zinc-blende AlAs, O substitutional on As, total magnetic moment 1 μB for q = 0 and 0 μB for q = -1
functional: DFT-HSE06
remark: one vibration describes it poorly; from an extrapolated curve; such barriers missed their lab check, and real ones can be far lower
classical capture barrier from the configuration-coordinate curves (hole capture at charge -1): 0.22 eV

tetragonal Al3Hf (I4/mmm), freestanding 0.62-nm-diameter nanowire oriented along the [100] direction, D0₂₂ structure, 7 atoms per repeat, Al5Hf2
functional: PBEsol + non-self-consistent spin-orbit coupling on rescaled r2SCAN geometries
remark: run without spin, though it may be magnetic
density of states at the Fermi level: 0.765 states/(eV atom)

amorphous In-Ga-Zn-O (In:Ga:Zn = 4:2:3), O atom (bonded to 2 In and 2 Zn; 3.08 Å from the defect) at an O vacancy with one H 3.5 Å away (charge -1; as H on metal; the missing O was bonded to 3 In and 1 Zn; the metals nearest to the vacant site are In at 1.9 Å, In at 2.2 Å, In at 2.2 Å, In at 2.4 Å and Zn at 2.9 Å)
functional: LAK on r2SCAN geometries
remark: such values missed their lab check; a learned potential made the glass; it may ionize in a larger cell; metals trap two of the electrons, and in HSE06 such forms are almost never as stable as charge +1
quadrupole coupling C_Q of ¹⁷O: 2.92 MHz

the gas-phase dissociation W(CO)5(thf) → W(CO)4(thf) + CO, thf: tetrahydrofuran
functional: ωB97M-V//ωB97X-D3(BJ)
remark: not checked against measurements
bond dissociation energy at 0 K: 1.54 eV

bare (111)-oriented rhodium surface, ordered monolayer of the amine C10H6F17N (R-NH2 → RNH2*, R = 1H,1H,2H,2H-perfluorodecyl), surface density 2.3 molecules per nm², 1 in each cell
functional: rev-vdW-DF2
remark: this kind of calculation missed its lab check; such tilts were far too large
tilt of the tails from the surface normal: 57 degrees

bare (111)-oriented copper surface, intact adsorbed (1,3-cyclohexadiene)(methylcyclopentadienyl)iridium, adsorbed at an areal density of 0.67/nm²
functional: r2SCAN on r2SCAN+rVV10 geometries
remark: partly dissociated, with a bond stretched by over 18%
work function with the adsorbate: 3.77 eV

the reaction SiH2Cl2* → SiHCl2* + H* on Co/Si-terminated CoSi(100) precovered with 1.9 (EtCp) per nm², 1.56 nm² cell
functional: optB88-vdW//rev-vdW-DF2
remark: the same calculation in rev-vdW-DF2 missed its lab check on clean surfaces' barriers; the clean surface's value is doubtful; the clean surface's cell may differ in width
energy of the transition state less that on the clean surface, both relative to the gas: -0.24 eV

orthorhombic TiSi (Pnma), Zr substitutional on Si, element-rich limits at μi = μi(pure element) or where a vacancy formation energy reaches zero, other compounds neglected
functional: optB86b-vdW on r2SCAN geometries
remark: not checked against measurements
solution energy (Ti-rich, Zr from bulk Zr): 2.02 eV
solution energy (Si-rich, Zr from bulk Zr): 3.56 eV

NiSi2 (Fm-3m), La migration by the vacancy mechanism, on Si's site, paired with a vacancy of Si
functional: optB86b-vdW on r2SCAN geometries
remark: not checked against measurements
solute-vacancy binding energy (positive if they attract): 2.77 eV

thermal ALD of Pt on Pt(111) from Pt(CH3)3Cp, then O3, then H2, doses: 10 Pa for 2 s then 100 Pa for 10 s then 100 Pa for 10 s, with 5 s purges
functional: a mean-field microkinetic model on rev-vdW-DF2 (worse than guessing on published processes)
remark: this model missed its lab check; the precursor already loosens a ligand as it lands; the model has no sink for the precursor's carbon, so any that stays limits growth; no sign that the precursor is stable; the precursor may go on decomposing, so the real window may end far lower; the film may be impure
highest temperature of the ALD window (scanned from 50 to 400 °C): 400 °C

[Ag(NO3)(OH)]− in water, linear, singlet, ligand bound by 1 O; ligand, in any protonation state: nitrate
functional: ωB97M-V/SMD//B3LYP-D4 with no outer waters
HOMO energy: -9.249 eV
LUMO energy (may be a diffuse state): 0.683 eV
continuum solvation energy: -229.8 kJ/mol
dipole moment (about the center of mass): 3.98 D

Si(100)-2×1 surface saturated with H–Si–Si–OH dimers, all oriented the same way within a row, C atom (in C12H31MoN4; bonded to 3 H and N; C-N 1.47 Å; one of 2 alike) of reacted Mo(NtBu)2(NMe2)2 (turned into C12H31MoN4 (with H from the slab, on O)), adsorbed at an areal density of 0.42/nm²
functional: r2SCAN on r2SCAN+rVV10 geometries
remark: the surface is metastable, as it has a lower form; other products may be lower
Bader charge of C (ground state): 0.31 e
Bader charge of C (with the core hole, counting its charge): -0.81 e
adsorbate's gain of Bader electrons with the core hole (which overstates the charge transfer): 0.10
range of the initial-state C 1s shifts over the like atoms (highest less lowest): 0.23 eV

reaction Ni(tmeda)Cl2* + SiCl3* → Ni(tmeda)Cl* + SiCl4* on Ni/Si-terminated NiSi(010) (axes b < a < c), tmeda: tetramethylethylenediamine
functional: RPBE//rev-vdW-DF2
remark: this method puts whole depositions too far uphill; may include a sideways shift of the top layer, which this method favours
reaction energy (each species adsorbed separately): 0.14 eV

baddeleyite (ZrO2), Ni substitutional on Zr, charge -1, spin 1/2, about C1 symmetry, nucleus: Zr with 7 O at 2.05 to 2.30 Å, 3.8 Å from the atom with the most spin
functional: r2SCAN on HSE06 geometries
remark: hardly checked against measurements for such a metal; the isotropic part lacks core polarization; in a test radical the isotropic part was over 25% off the all-electron value
axial ⁹¹Zr hyperfine coupling b (A∥ = a + 2b): 0.80 MHz

Cu interstitial defect near the interface between SiO2 and the underlying Si3N4, 0.5 Å into the amorphous SiO2 from interface 2, bonded to 2 N + 2 O at charge +2, bonded to 1 N + 1 O + 2 Si at charge -1
functional: DFT-r2SCAN
remark: one site in one model; a metastable level in HSE06; not converged with the cell's size; the same calculation in HSE06 missed its lab check
transition level above valence band of amorphous Si3N4 (0/-1): 2.27 eV

(2×1) Si0.5Ge0.5(100) with one hydrogen atom chemisorbed on each atom of the surface dimers, etch step (*GeH)(*Si)2SiH + H(g) → (*GeH)(*Si)SiH2 + *Si• (H• breaking the Si-Si back bond), at a site with one Si that starts bonded to H at 1.49, Si at 2.35, Si at 2.36 and Ge at 2.46 Å, whose 2.36 Å bond breaks, 1.22 nm² cell
functional: r2SCAN+rVV10
remark: this method missed its lab check on barriers; for an etchant aimed at that atom, though a free one may go elsewhere; no saddle was found; one random arrangement of the alloy; semilocal DFT tends to lower or remove radicals' barriers
activation barrier (from the start of the path): 0.00 eV

amorphous In-Ga-O with In:Ga = 1:1, Ga atom (with a share of the trapped electrons; neighbours O at 1.86, 1.89 and 1.95 Å; nearest metal In at 2.95 Å; 1.62 Å from the defect) at an O vacancy (charge 0; the missing O was bonded to 2 In and 1 Ga; nearest metals Ga at 1.6 Å, In at 2.0 Å, In at 2.3 Å, In at 3.6 Å and In at 3.7 Å)
functional: DFT-r2SCAN
remark: a learned potential made the glass
gain of s electrons in the atom's sphere (relative to the same atom without the defect): 0.08

amorphous Na2Si2O5, one Ar atom, at one cell's bottleneck, in a ring of 2 Na, 4 Si and 6 O atoms, centred 2.13 Å from the nearest atom of the undisturbed glass, closest contact Ar to Na 2.53 Å, at the transition state
functional: r2SCAN+rVV10
remark: a learned potential made the glass; bonds of the glass change
Bader charge of Ar: -0.03 e
largest displacement of an atom of the glass: 0.60 Å
strain energy of the glass: 0.75 eV

the reaction SiBrN(CH3)2* → SiN(CH3)2* + Br* on Si-terminated ZrSi2(021) (axes c < a < b)
functional: r2SCAN+rVV10//rev-vdW-DF2
remark: the same calculation in rev-vdW-DF2 missed its lab check; the barrier may be too low, as DFT didn't follow the whole path
activation barrier from the adsorbed reactant: 0.22 eV

CuBe (Pm-3m), in shear on (112) along [-1-11], other stresses relaxed
functional: DFT-PBEsol
true shear stress (at 31.5% shear strain): 4.65 GPa

1.4×10²¹ cm⁻³ Sn-doped InAlP2 (P-4m2 host, Al-site dopant fraction 12.5%), ordered alloy, neutral dopants in a periodic supercell, undoped r2SCAN lattice parameters, without SOC
functional: HSE06 on r2SCAN geometries
remark: not checked against measurements; its carriers are neither clearly free nor bound
computed mean energy of the majority-spin impurity band in the gap (above the valence band edge): 2.01 eV
computed bottom of the majority-spin impurity band in the gap (above the valence band edge): 1.70 eV
computed top of the majority-spin impurity band in the gap (above the valence band edge): 2.10 eV
filling of the majority-spin impurity band in the gap: 100 %
share on Sn of the majority-spin impurity band in the gap: 31 %
share on Sn's neighbors of the majority-spin impurity band in the gap: 44 %

elementary step Si3H8* → SiH3SiHSiH3* + H* on RuSi(110) (CsCl structure, Ru/Si termination) precovered with 7.2 Cl nm⁻², supercell area of 0.97 nm²
functional: optB88-vdW//rev-vdW-DF2
remark: the same calculation in rev-vdW-DF2 missed its lab check on clean surfaces' barriers; the barrier may be too high, as the path starts above the reactants' lowest state; the surface itself rearranges; any barrier to entering the layer is left out
energy of the transition state relative to the gas-phase reactant: -1.21 eV

isolated Ir(ads) at step B (triangular microfacet) of Re(0001)
functional: RPBE
remark: the same calculation in r2SCAN+rVV10 missed its lab check on barriers
hopping barrier on the upper terrace: 0.597 eV
hopping barrier along the step's foot: 0.713 eV
barrier for descending the step by a hop, from its upper edge: 0.451 eV
Ehrlich-Schwoebel barrier by a hop (descent saddle less terrace saddle): -0.038 eV
barrier for descending the step by exchange, from its upper edge: 0.565 eV
Ehrlich-Schwoebel barrier by exchange (descent saddle less terrace saddle): 0.076 eV

amorphous In-Zn oxide (In:Zn = 5:1), O atom (neighbours In at 2.12 Å (which has 6 O), In at 2.19 Å (5 O), In at 2.27 Å (6 O)), defect-free, quenched sample 4
functional: LAK ΔSCF on r2SCAN geometries
remark: not checked against measurements; a learned potential made the glass
core-level O 1s binding-energy shift (relative to its element's mean in the defect-free film): -0.77 eV